GGA-PBEsol gives Sn2TiTaO6 (Pmm2) (+2% biaxial strain in the (001) plane) a volume of 13.1 Å³/atom.